r2SCAN+U gives CeCaKBr6 in P-31c a minimum calcium–bromine bond distance d_min of 2.90 angstrom, a minimum cerium–bromine bond distance d_min of 2.93 angstrom and a minimum potassium–bromine bond distance d_min of 3.32 angstrom.
r2SCAN predicts that Cu2Mn2Sr3As4 in P-3m1 has a minimum copper–arsenic bond distance d_min of 2.46 angstrom, a minimum manganese–arsenic bond distance d_min of 2.52 angstrom and a minimum strontium–arsenic bond distance d_min of 3.16 angstrom.
r2SCAN+U predicts that Ni15O16 in R-3m has a minimum nickel–oxygen bond distance d_min of 1.95 angstrom.
r2SCAN predicts that Ba2YZrO6 in C2/m has a minimum zirconium–oxygen bond distance d_min of 2.10 angstrom, a minimum yttrium–oxygen bond distance d_min of 2.24 angstrom and a minimum barium–oxygen bond distance d_min of 2.73 angstrom.